Computed values

crystal, symmetry, theory, ΔH_f [eV/atom]
C12H8F6O3, P-1, r²SCAN+rVV10, -0.68
TlInAs2O7, P-1, r2SCAN, -1.46
Sc2Fe2Si2C, C2/m, r2SCAN, -0.59
TaFeIrPt, Pmmm, r2SCAN, -0.54
Rb2AgU3Se8, Cm, r²SCAN+rVV10, -1.33
EuHgSn, P63mc, r2SCAN, -0.65
Ce4NbO10, R-3m, r²SCAN+U, -3.59
Sr2PdAuP2, P-6m2, r2SCAN, -1.09
CeYO2Te, I4mm, r2SCAN, -3.22
CsCd(SCN)3, P21/c, r2SCAN, -0.19
La2NiPt6B, R-3m, r2SCAN, -0.86
Tl2InTiBr6, P-1, r²SCAN+U+rVV10, -1.07